DFT results

With PET-OMat-S (machine-learned potential), we obtain for orthorhombic Ge₆K (space group Cmcm, No. 63) (remark: without LO-TO splitting) a top optical phonon of 237 cm⁻¹.
Calculations on trigonal HfMo₂N₄V (space group P3m1, No. 156) (-0.5% biaxial strain in the (0001) plane) with r²SCAN yield a strain normal to the (0001) plane of 0.284 %.
With PET-MAD-S 1.6+D3(BJ) (machine-learned potential), we obtain for rhombohedral Bi₆GeTe₁₀ (space group R3̄m, No. 166) a lowest optical phonon at the zone centre (negative if imaginary) of 12.43 cm⁻¹.
With HSE, we obtain for trigonal Re₂STa₂Te₇ (space group P3m1, No. 156) (on the lattice of V2Re2STe7) a net moment of 0.14 μB per atom.
Calculations on tetragonal AlGaN₄Sc₂ (space group I4̄, No. 82) (-1.5% uniaxial strain along [110]) with GGA-PBEsol yield a calculated smallest direct gap of 2.764 eV.
With rVV10, we obtain for monoclinic C₂H₇ClN₄O₅ (space group P2₁/c, No. 14) (remark: without LO-TO splitting) a top optical phonon of 3513 cm⁻¹.
Calculations on triclinic C₆H₁₆CoN₁₀O₈ (space group P1̄, No. 2) (+1.2% biaxial strain in the (001) plane) with r2SCAN+rVV10 yield a net moment of 0.07 μB per atom.
Calculations on tetragonal Co₆InNi (space group P4/mmm, No. 123) (on the lattice of NiCo6Al) with LDA yield a density of states within about 0.2 eV of the Fermi level of 1.379 states/eV per atom, a spin polarisation near the Fermi level of -61.83 %, a largest spin moment on one atom of 1.508 μB, a magnetocrystalline anisotropy (positive for an easy axis) of 0.037 meV/atom, a magnetocrystalline anisotropy per volume (positive for an easy axis) of 0.570 MJ/m³ and an orbital moment of the most magnetic element of 0.066 μB.
With MACE-MPA-0 (machine-learned potential), we obtain for RbAgRuCl6 (space group P312) a lowest optical phonon at the zone centre (negative if imaginary) of 34.98 cm⁻¹.
Calculations on orthorhombic ordered CdS₀.₂Te₀.₈ (space group Imm2, No. 44) with HSE yield a calculated band gap of 1.43 eV.
Calculations on SrBiFeSnO6 (space group R3) with PET-OMat-S (machine-learned potential) (remark: not the ground state) yield a bulk modulus of 125 GPa.
With r²SCAN, we obtain for monoclinic CoGeSc₂Sn (space group C2/m, No. 12) a density of states within about 0.2 eV of the Fermi level of 0.531 states/eV per atom.